Relaxed structures from a DFT study of these cases:
- an O vacancy with added 2 H near the interface of amorphous Al2O3 on amorphous SiO2
- an O vacancy near the interface of amorphous Al2O3 on amorphous SiO2

They can include metastable forms and reference structures, such as a clean host or a free molecule. Learned potentials proposed many of the starting structures, and made any amorphous part.

A periodic cell (Al52O147Si35, charge +1, net moment 1 μB), relaxed in HSE06:
234
Lattice="11 0 0 0 11 0 0 0 24.3453" pbc="T T T"
Al 5.459 1.05 0.1
Al 2.502 2.797 0.059
O 3.951 8.976 0.214
O 0.926 2.014 0.256
Si 7.083 7.47 0.33
O 3.098 6.055 0.355
O 4.058 2.04 0.54
Si 8.796 5.181 0.458
O 2.116 10.581 0.625
Al 5.931 4.878 0.657
Al 0.442 0.399 0.902
Al 10.546 2.934 0.887
Al 9.91 7.701 1.134
O 7.574 4.397 1.228
O 6.04 6.639 1.315
O 8.145 8.308 1.279
O 9.725 1.473 1.389
O 1.838 8.077 1.503
Al 3.671 10.327 1.466
O 5.244 0.104 1.656
O 2.511 3.511 1.692
O 9.485 6.038 1.699
Al 2.547 6.502 1.922
O 5.351 4.029 2.05
Al 4.059 2.914 2.234
O 10.923 3.764 2.412
O 10.568 8.422 2.517
O 0.515 10.867 2.634
Al 8.566 1.249 2.682
Al 1.253 9.211 2.78
O 7.606 10.773 2.841
Al 7.776 9.052 2.911
O 7.058 2.178 3.016
Al 7.001 3.997 3.031
O 3.05 9.913 3.047
Al 1.556 3.782 3.15
Al 10.003 5.076 3.106
Al 5.549 6.739 3.076
Al 5.912 0.759 3.232
O 1.562 5.657 3.169
O 3.811 6.696 3.198
O 4.352 1.793 3.567
O 6.436 8.138 3.646
O 8.595 4.301 3.804
O 1.459 2.135 4.026
O 6.195 5.368 3.973
Al 0.273 0.855 4.063
O 9.579 1.413 4.128
O 3.046 3.972 4.159
O 8.764 8.479 4.226
Al 10.391 7.856 4.315
O 1.062 8.496 4.371
O 10.203 6.119 4.469
Al 2.912 5.75 4.57
Al 3.752 10.246 4.616
O 5.491 10.601 4.559
Al 3.079 2.3 4.921
Al 7.426 8.023 5.387
O 2.949 0.525 5.534
O 0.282 10.81 5.534
Al 9.317 2.307 5.649
Al 9.077 5.075 5.564
O 3.337 8.833 5.6
O 10.592 3.534 5.713
O 4.196 5.613 5.772
Al 6.028 5.74 5.764
O 7.799 6.313 5.796
Al 1.562 8.354 6.025
O 6.701 1.46 6.081
O 1.833 6.6 6.119
Al 6.487 10.791 6.071
O 7.906 9.695 6.172
O 8.252 3.564 6.284
O 5.849 7.539 6.262
O 10.437 8.35 6.326
Al 9.7 10.194 6.5
Al 1.647 0.135 6.64
O 3.197 2.962 6.585
O 9.501 1.017 6.83
Al 4.508 8.483 6.815
O 5.886 4.329 6.901
Al 6.86 2.867 7.038
O 9.96 5.582 7.146
Al 4.12 4.425 7.155
O 5.384 9.971 7.17
Al 10.725 4.016 7.391
O 1.707 9.542 7.462
Al 10.082 7.224 7.707
O 1.246 1.365 7.795
Al 1.823 6 7.796
O 1.38 4.309 7.876
Al 2.389 2.83 8.315
O 3.519 5.927 8.254
O 10.033 10.216 8.296
Al 10.518 1.085 8.384
O 3.84 8.422 8.517
O 10.091 2.849 8.581
O 0.636 7.072 8.643
O 8.665 7.752 8.717
O 6.704 2.547 8.764
O 4.062 3.506 8.77
Al 5.754 9.864 8.879
Al 2.318 9.244 9.124
O 7.33 10.602 9.071
Al 4.612 6.852 9.306
Al 8.739 9.529 9.293
O 5.949 5.633 9.415
O 4.99 0.317 9.53
Al 5.615 3.803 9.512
O 8.42 4.867 9.479
Al 7.647 6.373 9.553
O 6.006 8.247 9.667
Al 9.097 3.378 9.929
Al 6.644 1.157 10.034
O 1.781 2.673 10.008
O 2.431 10.735 10.061
O 10.874 0.824 10.269
O 8.441 1.687 10.516
Al 0.69 6.694 10.539
O 2.028 8.033 10.536
Al 1.596 1.168 10.91
O 9.035 10.064 10.929
O 5.882 2.882 11.033
Al 4.141 10.944 11.019
O 4.363 6.91 11.131
O 10.239 7.474 11.102
Si 9.508 0.56 11.161
O 7.633 7.058 11.236
Al 1.374 3.88 11.33
O 10.205 3.917 11.252
Al 5.963 7.868 11.436
O 4.142 9.284 11.578
O 6.015 0.264 11.676
Si 3.223 7.984 11.684
O 3.058 3.958 11.859
O 3.114 0.927 12.079
O 1.122 5.665 12.121
Si 9.046 7.258 12.145
O 7.791 4.053 12.274
O 0.93 2.273 12.374
Si 6.395 3.304 12.532
Si 9.342 4.358 12.593
O 9.761 0.923 12.701
O 9.356 5.903 12.969
O 2.567 7.598 13.084
O 6.117 8.309 13.054
O 5.284 4.242 13.238
O 8.739 8.39 13.241
Si 6.25 0.472 13.288
Si 3.663 4.005 13.319
O 6.734 2.01 13.435
Si 10.704 2.023 13.44
Si 1.787 6.223 13.535
Si 3.382 1.05 13.712
O 9.951 3.424 13.748
O 4.794 0.324 13.977
Si 7.335 8.819 13.952
O 7.272 10.451 13.991
O 3.424 2.603 14.127
O 2.881 5.189 14.13
O 2.271 0.192 14.486
O 0.634 6.558 14.592
O 0.082 1.468 14.882
O 7.234 8.13 15.388
Si 1.17 0.544 15.621
Si 0.023 6.538 16.093
O 0.497 10.232 16.212
O 9.815 5.475 16.302
O 10.404 7.979 16.485
O 1.875 1.347 16.794
Si 6.944 7.959 16.959
O 1.242 6.174 17.064
O 5.474 7.351 17.243
Si 10.793 9.3 17.32
O 7.864 6.764 17.536
O 8.23 1.22 17.59
Si 8.89 5.531 17.647
O 7.127 9.478 17.55
O 1.669 3.696 17.759
O 8.223 4.041 17.822
O 3.217 8.225 17.932
O 9.555 10.035 18.023
O 3.515 5.616 18.12
Si 1.888 2.167 18.161
Si 1.94 5.229 18.155
Si 8.083 10.661 18.161
Si 4.28 7.048 18.264
Si 8.069 2.58 18.527
O 0.758 8.911 18.541
O 3.329 1.983 18.869
O 9.833 5.988 18.88
Si 2.279 8.938 19.025
O 0.799 1.547 19.219
O 6.591 2.357 19.183
O 2.752 10.452 19.195
O 1.252 5.419 19.616
O 7.484 10.917 19.658
O 9.146 2.542 19.758
O 4.75 7.123 19.83
Si 3.413 0.733 19.895
Si 6.41 1.047 20.139
O 4.942 0.411 20.154
Si 10.773 5.788 20.176
O 2.44 8.111 20.398
Si 0.867 1.279 20.837
O 9.959 4.718 21.055
Si 3.761 7.474 21.074
O 2.459 1.098 21.183
Si 9.703 3.159 21.155
O 10.96 6.974 21.218
O 0.053 0.026 21.44
O 0.154 2.542 21.532
O 6.617 1.502 21.649
O 3.425 6.233 22.03
O 4.449 8.644 21.959
O 9.762 8.959 22.187
O 8.653 2.892 22.349
Si 10.915 7.864 22.538
Si 10.05 10.479 22.605
O 8.683 0.312 22.699
Si 7.753 1.621 22.765
O 1.383 8.462 22.862
O 2.666 3.954 23.17
Si 3.553 5.283 23.338
Si 5.008 9.26 23.305
O 5.158 10.827 23.28
O 5.127 4.897 23.531
O 6.376 8.471 23.693
O 7.904 6.267 23.944
O 10.448 7.201 23.947
O 10.657 10.383 24.102
O 6.988 1.795 24.176
O 9.863 4.176 24.252
Al 2.136 8.895 24.3

A periodic cell (Al52O147Si35, charge -1, net moment 1 μB), relaxed in HSE06:
234
Lattice="11 0 0 0 11 0 0 0 24.3453" pbc="T T T"
Al 5.377 0.958 0.127
Al 2.542 2.89 0.14
Al 2.39 8.656 0.06
Si 7.181 7.401 0.228
O 2.995 6.139 0.285
O 4.212 8.646 0.251
O 1.076 1.955 0.403
O 4.114 2.136 0.505
Si 8.949 5.15 0.464
Al 6.042 4.799 0.581
O 2.548 10.345 0.685
Al 1.018 0.223 0.833
Al 10.556 2.811 0.916
O 9.462 1.553 1.231
O 7.69 4.35 1.166
O 6.12 6.534 1.16
O 8.133 8.322 1.213
Al 9.897 7.755 1.27
O 1.909 8.011 1.642
O 5.221 0.163 1.726
O 9.577 6.042 1.698
O 2.646 3.652 1.768
Al 4.146 9.757 1.764
Al 2.414 6.328 1.926
O 5.462 4.082 2.053
Al 4.191 2.935 2.17
O 10.934 3.58 2.454
Al 8.536 1.297 2.628
O 10.588 8.515 2.634
O 5.679 8.592 2.636
O 0.712 10.841 2.557
Al 7.392 9.123 2.766
O 7.538 10.854 2.819
Al 5.416 6.834 2.865
Al 1.357 9.155 2.932
Al 7.142 4.124 3.014
O 1.22 5.566 2.973
O 7.097 2.281 3.135
Al 10.319 5.161 3.084
Al 1.557 3.729 3.204
O 3.696 6.496 3.201
O 3.148 9.761 3.216
Al 5.932 0.864 3.261
O 4.424 1.966 3.607
O 8.744 4.415 3.75
O 6.327 5.649 3.849
O 1.621 2.05 3.939
Al 0.357 0.843 3.963
O 9.662 1.408 3.995
O 8.321 8.313 3.975
O 2.867 4.1 4.386
O 10.189 6.268 4.43
Al 10.245 8.01 4.359
O 1.056 8.524 4.566
O 5.518 10.761 4.611
Al 3.006 5.8 4.807
Al 3.859 10.154 4.775
Al 3.146 2.288 4.933
Al 9.482 2.403 5.458
O 10.847 3.487 5.508
Al 9.149 5.175 5.466
O 0.258 10.906 5.484
O 2.979 0.476 5.571
Al 6.22 5.954 5.657
Al 7.911 8.186 5.717
O 3.595 8.663 5.658
O 6.103 7.798 5.762
O 4.362 5.868 5.945
O 7.948 6.357 6.026
O 9.793 8.545 6.029
O 8.363 3.576 6.115
O 1.91 6.514 6.133
Al 1.925 8.286 6.078
O 7.869 9.995 6.145
Al 6.379 10.886 6.17
Al 9.638 10.375 6.434
Al 1.6 0.14 6.622
O 3.435 2.914 6.582
O 9.503 1.209 6.726
O 6.457 1.497 6.657
O 6.05 4.426 6.692
O 10.206 5.522 6.919
Al 4.804 8.126 6.935
Al 7.023 3.032 7.093
Al 4.356 4.39 7.142
Al 0.016 4.009 7.163
O 5.285 9.899 7.179
O 1.722 9.546 7.408
O 1.237 1.482 7.695
O 1.61 4.318 7.783
Al 2.054 6.063 7.934
Al 9.8 6.7 8.118
O 3.251 7.7 8.139
Al 2.562 2.828 8.231
O 9.945 10.452 8.218
Al 10.472 1.281 8.308
O 10.085 3.099 8.43
O 5.763 7.231 8.417
O 8.585 8.014 8.536
O 4.311 3.486 8.744
O 0.504 6.804 8.739
Al 5.449 10.335 8.827
O 7.161 3.242 8.899
O 8.577 5.588 8.92
Al 2.522 9.205 9.084
Al 7.335 6.815 9.163
Al 8.729 9.666 9.23
Al 4.3 6.499 9.259
O 7.106 10.398 9.341
Al 8.784 3.875 9.364
O 4.241 9.415 9.645
O 4.997 0.811 9.667
O 1.996 2.7 9.912
Al 5.643 3.657 9.852
O 2.24 10.782 9.956
O 10.789 1.06 10.154
O 5.837 5.389 10.293
Al 6.576 0.884 10.547
Al 0.701 6.726 10.554
O 1.959 8.055 10.576
O 8.234 1.389 10.717
Al 1.534 1.224 10.757
O 9.298 9.993 10.846
O 7.49 7.227 10.934
Al 3.916 10.745 10.922
O 9.276 4.005 10.997
O 10.169 7.418 11.012
Si 9.538 0.544 11.123
O 4.273 7.106 11.063
Al 1.686 3.96 11.168
O 5.922 2.635 11.298
Al 5.904 6.633 11.623
Si 3.108 8.065 11.789
O 5.761 10.916 11.826
O 3.265 4.01 11.904
Si 8.88 7.312 11.928
O 2.963 0.944 11.99
O 0.872 2.545 12.136
O 1.02 5.542 12.057
O 3.593 9.493 12.169
Si 8.931 4.378 12.498
O 9.975 0.9 12.643
O 9.012 5.95 12.78
Si 6.259 2.966 12.881
O 7.403 4.066 12.894
O 2.492 7.356 13.1
O 8.48 8.386 13.065
O 6.05 7.34 13.177
Si 10.724 2.202 13.26
Si 5.923 0.123 13.425
O 9.87 3.541 13.496
Si 3.469 3.782 13.469
Si 1.64 6.056 13.52
Si 3.07 0.88 13.62
O 6.696 1.563 13.573
O 5.074 3.722 13.68
Si 7.093 8.322 13.924
O 4.49 0.327 14.117
O 2.908 2.413 14.121
O 6.65 9.876 14.104
O 2.638 4.977 14.206
O 1.926 0.016 14.364
O 0.471 6.422 14.565
O 0.106 1.778 14.769
O 7.321 7.76 15.412
Si 0.947 0.621 15.505
Si 10.947 6.516 16.091
O 0.051 10.454 16.137
O 9.729 5.492 16.405
O 10.405 8.002 16.419
O 1.784 1.259 16.717
Si 6.92 7.836 16.962
O 1.167 6.168 17.08
O 5.429 7.258 17.206
Si 10.688 9.352 17.253
O 7.067 9.414 17.422
O 8.221 1.155 17.644
O 1.645 3.668 17.667
O 7.794 6.719 17.739
Si 8.872 5.526 17.788
O 3.2 8.209 17.871
O 8.27 4.002 17.966
Si 1.857 2.129 18.051
Si 1.868 5.189 18.141
O 3.44 5.592 18.121
O 9.444 9.884 18.118
Si 7.996 10.569 18.142
Si 4.229 7.012 18.233
O 0.791 9.049 18.378
Si 8.087 2.51 18.604
O 3.309 1.943 18.744
O 9.837 6.052 18.981
Si 2.273 8.954 18.95
O 0.777 1.576 19.153
O 6.603 2.306 19.246
O 2.809 10.434 19.178
O 1.194 5.309 19.623
O 7.344 10.782 19.614
Si 3.396 0.76 19.848
O 4.697 7.123 19.794
O 9.133 2.421 19.855
O 4.898 0.486 20.236
Si 6.409 0.985 20.185
Si 10.762 5.743 20.274
O 2.381 8.097 20.322
Si 0.852 1.338 20.772
Si 3.701 7.472 21.041
O 2.438 1.159 21.109
O 9.836 4.682 21.06
Si 9.68 3.114 21.228
O 0.015 0.093 21.336
O 0.054 6.828 21.405
O 0.19 2.602 21.514
O 6.746 1.347 21.682
O 4.413 8.619 21.931
O 3.414 6.199 21.971
O 9.991 8.967 22.198
O 8.694 2.793 22.46
Si 10.198 10.501 22.621
Si 0.077 7.848 22.653
O 8.768 0.21 22.838
Si 7.803 1.5 22.875
O 1.588 8.351 22.936
O 2.607 3.985 23.191
Si 3.518 5.303 23.324
Si 5.106 9.113 23.277
O 5.209 10.682 23.337
O 5.075 4.873 23.544
O 6.514 8.322 23.469
O 8.079 6.216 23.895
O 10.994 10.506 24.012
O 10.559 7.345 24.096
O 6.909 1.717 24.192
O 10.055 4.169 24.272

A periodic cell (Al52O147Si35, charge -2), relaxed in HSE06:
234
Lattice="11 0 0 0 11 0 0 0 24.3453" pbc="T T T"
Al 5.372 0.963 0.14
Al 2.544 2.897 0.142
Al 2.392 8.704 0.067
Si 7.184 7.413 0.228
O 3.008 6.137 0.29
O 4.213 8.665 0.255
O 1.071 1.968 0.39
O 4.115 2.145 0.508
Si 8.946 5.163 0.462
Al 6.038 4.811 0.583
O 2.555 10.381 0.68
Al 1.021 0.242 0.842
Al 10.555 2.824 0.916
O 9.455 1.567 1.217
O 7.686 4.358 1.151
O 6.122 6.547 1.157
O 8.133 8.34 1.206
Al 9.896 7.768 1.281
O 1.919 8.038 1.639
O 5.225 0.172 1.735
O 9.569 6.056 1.694
O 2.643 3.649 1.766
Al 4.182 9.744 1.797
Al 2.414 6.353 1.923
O 5.459 4.088 2.046
Al 4.188 2.945 2.181
O 10.936 3.579 2.454
Al 8.539 1.309 2.624
O 10.597 8.534 2.632
O 5.676 8.607 2.62
O 0.722 10.865 2.563
Al 7.394 9.138 2.77
O 7.541 10.866 2.815
O 1.205 5.577 2.928
Al 5.417 6.845 2.872
Al 1.365 9.173 2.946
Al 7.14 4.133 3.013
O 7.097 2.29 3.126
Al 10.318 5.166 3.076
Al 1.562 3.753 3.206
O 3.696 6.518 3.191
O 3.152 9.776 3.224
Al 5.931 0.877 3.276
O 4.429 1.98 3.616
O 8.743 4.425 3.726
O 6.327 5.651 3.835
Al 0.366 0.869 3.976
O 9.665 1.419 3.986
O 1.628 2.081 3.959
O 8.325 8.31 3.955
O 2.886 4.135 4.367
O 10.195 6.27 4.421
Al 10.257 8.011 4.356
O 1.062 8.523 4.569
O 5.514 10.755 4.602
Al 3.036 5.827 4.827
Al 3.853 10.165 4.797
Al 3.158 2.323 4.957
Al 9.455 2.406 5.455
O 10.803 3.515 5.488
Al 9.157 5.166 5.462
O 0.269 10.912 5.475
O 2.985 0.497 5.58
Al 6.23 5.965 5.65
O 6.122 7.821 5.723
Al 7.921 8.192 5.707
O 3.578 8.664 5.654
O 4.395 5.972 5.936
O 7.954 6.359 5.998
O 9.793 8.56 6.006
O 8.319 3.575 6.081
O 1.91 6.501 6.114
Al 1.914 8.272 6.102
O 7.87 10.005 6.121
Al 6.371 10.875 6.173
Al 9.637 10.382 6.423
Al 1.603 0.14 6.629
O 6.446 1.5 6.609
O 3.444 2.967 6.586
O 9.504 1.21 6.71
O 6.017 4.447 6.684
O 10.189 5.516 6.918
Al 4.797 8.078 6.896
Al 6.978 3.042 7.073
Al 0.005 4.007 7.158
Al 4.336 4.473 7.235
O 5.273 9.878 7.161
O 1.718 9.549 7.409
O 1.228 1.488 7.68
O 1.6 4.307 7.747
Al 2.021 6.053 7.946
Al 9.81 6.709 8.119
O 3.213 7.662 8.145
Al 2.564 2.832 8.234
O 9.93 10.451 8.202
Al 10.468 1.279 8.308
O 10.067 3.093 8.408
O 5.767 7.244 8.391
O 8.57 8.008 8.495
O 0.507 6.914 8.637
O 4.321 3.428 8.764
Al 5.424 10.282 8.823
O 7.154 3.231 8.872
O 8.575 5.584 8.902
Al 7.333 6.807 9.143
Al 2.464 9.172 9.113
Al 4.305 6.48 9.214
Al 8.722 9.646 9.212
Al 8.771 3.873 9.344
O 7.088 10.35 9.323
O 4.197 9.388 9.628
O 4.987 0.764 9.662
O 1.994 2.709 9.902
Al 5.652 3.636 9.854
O 2.207 10.777 9.976
O 10.775 1.054 10.137
O 5.864 5.371 10.274
Al 6.561 0.84 10.537
Al 0.742 6.563 10.483
O 1.934 8.025 10.584
O 8.22 1.334 10.688
Al 1.527 1.264 10.777
O 9.31 9.956 10.822
O 7.496 7.223 10.909
O 10.182 7.312 10.946
Al 3.88 10.713 10.91
O 9.199 3.958 10.99
O 4.277 7.08 11.023
Si 9.535 0.512 11.102
Al 1.68 4.116 11.055
O 5.93 2.605 11.291
Al 5.908 6.623 11.595
Si 3.096 8.019 11.773
O 5.762 10.874 11.822
O 3.226 4.024 11.91
Si 8.907 7.266 11.886
O 2.986 0.927 11.994
O 0.867 2.496 12.117
O 0.942 5.48 12.237
O 3.585 9.452 12.155
Si 8.909 4.344 12.496
O 9.95 0.864 12.629
O 8.986 5.918 12.77
Si 6.247 2.934 12.879
O 7.385 4.037 12.928
O 8.509 8.347 13.034
O 2.553 7.294 13.106
Si 10.72 2.17 13.225
O 6.067 7.318 13.156
Si 5.925 0.088 13.415
O 9.848 3.495 13.483
Si 3.438 3.764 13.464
Si 3.079 0.857 13.618
O 6.691 1.53 13.569
Si 1.664 6.028 13.579
O 5.049 3.67 13.668
Si 7.121 8.294 13.89
O 4.496 0.289 14.121
O 2.896 2.384 14.126
O 6.673 9.846 14.089
O 2.67 4.951 14.279
O 1.941 10.99 14.38
O 0.09 1.746 14.747
O 0.556 6.491 14.668
O 7.333 7.742 15.396
Si 0.948 0.617 15.491
Si 10.977 6.546 16.155
O 0.058 10.456 16.155
O 9.771 5.494 16.443
O 10.381 8.012 16.493
O 1.769 1.276 16.71
Si 6.94 7.834 16.943
O 1.166 6.217 17.19
O 5.446 7.262 17.218
Si 10.691 9.377 17.285
O 7.097 9.414 17.406
O 8.22 1.169 17.653
O 1.649 3.686 17.688
O 7.811 6.726 17.74
Si 8.89 5.535 17.805
O 3.216 8.214 17.877
Si 1.85 2.138 18.043
O 8.278 4.014 17.98
Si 7.998 10.579 18.143
Si 1.877 5.195 18.195
O 3.451 5.598 18.172
Si 4.246 7.021 18.246
O 9.457 9.921 18.16
O 0.804 9.081 18.404
Si 8.091 2.523 18.612
O 3.303 1.947 18.741
O 9.837 6.055 19.018
Si 2.288 8.959 18.956
O 0.775 1.577 19.15
O 2.843 10.431 19.193
O 6.606 2.324 19.253
O 7.317 10.787 19.603
O 1.194 5.276 19.678
O 4.718 7.147 19.806
Si 3.395 0.773 19.852
O 9.132 2.432 19.869
Si 6.41 1.002 20.19
O 4.894 0.528 20.265
Si 10.761 5.737 20.308
O 2.388 8.093 20.324
Si 0.847 1.353 20.77
Si 3.712 7.482 21.048
O 2.43 1.164 21.11
O 9.815 4.692 21.096
Si 9.681 3.119 21.244
O 10.997 0.122 21.345
O 0.065 6.825 21.432
O 0.203 2.628 21.504
O 6.769 1.356 21.682
O 4.411 8.637 21.938
O 3.425 6.206 21.973
O 10.01 8.975 22.193
O 8.72 2.772 22.484
Si 10.199 10.507 22.632
Si 0.092 7.86 22.667
O 8.756 0.188 22.858
Si 7.809 1.491 22.893
O 1.602 8.367 22.942
O 2.618 3.989 23.188
Si 3.526 5.309 23.328
Si 5.108 9.128 23.284
O 5.219 10.696 23.336
O 5.085 4.881 23.534
O 6.513 8.33 23.466
O 8.085 6.235 23.888
O -0.001 10.514 24.018
O 10.569 7.368 24.109
O 6.906 1.718 24.198
O 10.057 4.187 24.272
